compound; space group; case; theory; result
Cd3Zn3S5Te; P3m1; neutral S vacancy (VS) (site 5 of 5), 36-atom supercell; HSE03; "computed largest gap near EF 1.045 eV; computed occupied-unoccupied gap 1.045 eV"
HfGeO4; Cmmm; neutral Ge vacancy (VGe), 24-atom supercell; HSE06@PBE; "computed largest gap near EF 2.877 eV; computed occupied-unoccupied gap 1.385 eV; total magnetization of the cell 4 μB; largest on-site spin moment 0.613 μB"
CrSiTe3; -; neutral Cr-on-Si antisite in a sheet, 30-atom cell; DFT (PBE); "computed largest gap near EF 0.233 eV; computed occupied-unoccupied gap 0.233 eV"
Rb2Li2SeS; P21/m; -; HSE06@PBE; "computed largest gap near EF 3.464 eV; computed occupied-unoccupied gap 3.464 eV"